Simulation summary

## HfRu2Cu (P4/mmm)
r2SCAN meta-GGA results
formation energy per atom: -0.24 eV/atom

## InMnF6 (R-3m, rhombohedral)
r2SCAN meta-GGA results
formation energy per atom: -2.46 eV/atom

## GaTa8P3 (P422, tetragonal)
SevenNet-l3i5 (machine-learned potential) results
formation energy per atom: -0.59 eV/atom

## Cd4Hg3S6Se (R3m)
r2SCAN meta-GGA results
formation energy per atom: -0.53 eV/atom

## AgSbS (Pnma, orthorhombic)
SevenNet-l3i5 (machine-learned potential) results
formation energy per atom: -0.13 eV/atom

## Ga2TlAg3Se6 (C2/m, monoclinic)
PET-OMAD-S (machine-learned potential) results
formation energy per atom: -0.24 eV/atom

## silicon telluride (P-31m, trigonal)
SCAN results
remark: doubtful: it includes the strain energy of another functional's geometry
formation energy per atom: 0.05 eV/atom
experiment: Si2Te3 (P-31c): formation enthalpy -18.6 kcal/mol (298 K)

## GaAg2PtSc4 (R-3m, rhombohedral)
vdW-DF-cx results
remark: doubtful: it includes the strain energy of another functional's geometry
formation energy per atom: -0.67 eV/atom

## quaternary Heusler AlCoFeTi
AM05 results
formation energy per atom: -0.60 eV/atom

## tantalum arsenide (Cmcm, orthorhombic)
DFT-LDA results
remark: doubtful: it includes the strain energy of another functional's geometry
formation energy per atom: -0.53 eV/atom

## GaRh2YGe (P4/nmm, tetragonal)
SCAN results
remark: doubtful: it includes the strain energy of another functional's geometry
formation energy per atom: -1.02 eV/atom

## VBaS2H (P4/mmm, tetragonal)
GGA-PBEsol results
formation energy per atom: -1.11 eV/atom